compound & symmetry & system & theory & result \\
\hline
Co2PbGe2 & P-3m1, #164 & - & HISS & mean atomic volume 15.6 Å³/atom \\
Sr2Mg2HfScPt4 & C222, #21 & - & r2SCAN & avg. distance from Hf to its 4 NNs 2.662 angstrom \\
ilmenite-type ZnSiO3 & R-3 & -0.75% uniaxial strain along [1-100] & HSE06 & min. optical phonon freq. at Γ (imag. as negative) 145.5 1/cm \\
Fr6O2IBr & P-6m2, #187 & - & r2SCAN & electron band mass 0.28 m_e \\